First-principles data

When [Ca(NH<sub>3</sub>)(H<sub>2</sub>O)<sub>7</sub>]²⁺(aq) (SAPR-8, S = 0) is calculated with B3LYP-D4/C-PCM with no outer waters, the length of the Ca–ammine bond is 2.544 Å, the shortest Ca–O(aqua) bond length is 2.460 Å and the length of the longest calcium–water bond is 2.509 Å.